GeSe2 [I-42d], Nb substituting for Ge, 1 in 10 | r²SCAN | lattice constant a: 5.960 Å | lattice constant c: 9.680 Å | mean distance from the doped site to its 4 nearest neighbours: 2.446 Å | change in volume per atom: 1.587 %
Ru5W [No. 189] | r²SCAN | lattice constant a: 4.730 Å | lattice constant c: 4.296 Å | density: 13.75 g/cm³ | mean distance to the nearest neighbour: 2.660 Å | shortest distance between two atoms: 2.656 Å
Bi5La3Mg [No. 193], cadmium replacing bismuth (8-fold site), 1 out of 20 | r²SCAN | lattice constant a: 9.843 Å | lattice constant c: 6.598 Å | mean distance from the doped site to its 8 nearest neighbours: 3.537 Å | change in volume per atom: -0.116 %
TaLaN2O [No. 42], silicon replacing nitrogen (6-fold site), 1 out of 16 | r²SCAN | lattice constant a: 7.969 Å | lattice constant b: 8.373 Å | lattice constant c: 8.204 Å | mean distance from the doped site to its 2 nearest neighbours: 2.375 Å | change in volume per atom: 3.475 %
As5P [No. 39] | rev-vdW-DF2 | lattice constant a: 13.16 Å | lattice constant b: 3.696 Å | lattice constant c: 10.95 Å | density: 5.059 g/cm³ | mean distance to the nearest neighbour: 2.454 Å | mean spacing of the layers: 5.474 Å
Ta4AlC3 [P63/mmc], Ti substituting for Ta (6-fold site), 4.17% Ti | r²SCAN | lattice constant a: 3.117 Å | lattice constant c: 24.18 Å | mean distance from the doped site to its 6 nearest neighbours: 2.205 Å | change in volume per atom: -0.466 %
Hg3MgSe2Te2 [No. 25] | r²SCAN | lattice constant a: 4.506 Å | lattice constant b: 4.512 Å | lattice constant c: 12.49 Å
Mg2YAu2 [I4/mmm], Ga substituting for Au, 1 in 10 | r²SCAN | lattice constant a: 4.099 Å | lattice constant c: 12.69 Å | mean distance from the doped site to its 5 nearest neighbours: 2.732 Å | change in volume per atom: -0.028 %
LiHFeAsO5 [P-1], Br substituting for O (site 4 of 5), 1 in 20 | r²SCAN (remark: not the ground state) | lattice constant a: 5.377 Å | lattice constant b: 5.598 Å | lattice constant c: 7.563 Å | change in volume per atom: 5.689 %
Al2ZnSe4 [No. 121] | HSE | lattice constant a: 5.443 Å | lattice constant c: 11.37 Å | density: 4.291 g/cm³ | mean distance to the nearest neighbour: 2.415 Å | shortest distance between two atoms: 2.406 Å; vs observed: Al2ZnSe4 (I-4): density 4.37 g/cm³ (direct experimental density, not x-ray)
NbZr3Hf3N8 [No. 166], vanadium replacing zirconium, 1 out of 6 | GGA-PBEsol | lattice constant a: 6.314 Å | lattice constant c: 15.41 Å | mean distance from the doped site to its 6 nearest neighbours: 2.207 Å | change in volume per atom: -1.677 %
Ta2NbVN4 [P-6m2], Fe substituting for V, 1 in 4 | r²SCAN | lattice constant a: 2.914 Å | lattice constant c: 11.25 Å | mean distance from the doped site to its 6 nearest neighbours: 2.193 Å | change in volume per atom: 0.536 %
Ga4In2PSb5 [No. 156] | r²SCAN | lattice constant a: 4.347 Å | lattice constant c: 21.60 Å
Pb3Au [No. 121], silicon replacing lead (2-fold site), Si doping level: 4.17% | r²SCAN | lattice constant a: 12.06 Å | lattice constant c: 5.999 Å | mean distance from the doped site to its 2 nearest neighbours: 2.472 Å | change in volume per atom: -0.873 %
Pt2Ca [No. 194] | r²SCAN | lattice constant a: 5.398 Å | lattice constant c: 8.909 Å
HfBa4O6 [No. 167], lanthanum replacing barium (6-fold site), 1 out of 16 | r²SCAN | lattice constant a: 10.44 Å | lattice constant c: 12.77 Å | mean distance from the doped site to its 6 nearest neighbours: 2.444 Å | change in volume per atom: -0.039 %
La5Si3O [No. 69], gallium replacing silicon (9-fold site), 1 out of 12 | r²SCAN | lattice constant a: 11.56 Å | lattice constant b: 11.54 Å | lattice constant c: 14.22 Å | mean distance from the doped site to its nearest neighbour: 2.794 Å | change in volume per atom: 0.620 %
TlLaSeTe [No. 160], sulfur replacing tellurium, S doping level: 25% | HSE | lattice constant a: 4.489 Å | lattice constant c: 23.70 Å | mean distance from the doped site to its 6 nearest neighbours: 3.296 Å | change in volume per atom: -2.449 %
NiCo2Ru [No. 187] | r²SCAN | lattice constant a: 2.564 Å | lattice constant c: 8.160 Å
TiTa2Mo6 [P-31m], Ag substituting for Mo, 1 in 18 | r²SCAN | lattice constant a: 7.726 Å | lattice constant c: 2.818 Å | mean distance from the doped site to its 8 nearest neighbours: 2.788 Å | change in volume per atom: 0.548 %
TlMoOCl4, 2D sheet | HSE | lattice constant a: 4.253 Å | lattice constant b: 7.381 Å | height between the outermost atoms: 3.253 Å
Ti2Mg2CaO7 [No. 44] | r²SCAN | lattice constant a: 3.917 Å | lattice constant b: 16.31 Å | lattice constant c: 4.136 Å
Zn2SeMoO7 [P21], P substituting for O (site 6 of 7), 1 in 28 | HSE | lattice constant a: 5.181 Å | lattice constant b: 8.798 Å | lattice constant c: 7.481 Å | mean distance from the doped site to its nearest neighbour: 2.333 Å | change in volume per atom: 6.868 %
Mo2ZrSiC4 [No. 156] | r²SCAN | lattice constant a: 3.428 Å | lattice constant c: 10.14 Å